HfAu4 (space group I4/m); HSE06; volume: 17.8 Å³ per atom
Mg5InZn (space group P4/mmm); SevenNet-0 (machine-learned potential); volume: 22.9 Å³ per atom
VRuPtAu (space group Pmmm), -1.5% biaxial strain parallel to (100); PBEsol; volume: 14.3 Å³ per atom
Hf3GeC (space group Cmcm); PBEsol; volume: 16.4 Å³ per atom
Ca4HgO5 (space group I4/m); PBEsol; volume: 13.6 Å³ per atom
Mg3Hf3NiPd5 (space group Cmm2), at p = 8 GPa; PBEsol; volume: 15.8 Å³ per atom
Cu2CdSnTe4 (space group I-42m); PET-OMAD-S (machine-learned potential); volume: 29.6 Å³ per atom
MgAu2GeS4 (space group I-4); PBEsol; volume: 21.5 Å³ per atom
BeCd3Te4 (space group Cm); LDA; volume: 29.6 Å³ per atom
Rb2Ag2TiSe4 (space group C222); PET-MAD-S 1.6 (machine-learned potential); volume: 29.0 Å³ per atom
W2RuAg (space group Cmmm); HSE06; volume: 15.2 Å³ per atom
RbKMg2P2 (space group P4mm); PET-OMat-S (machine-learned potential); volume: 26.5 Å³ per atom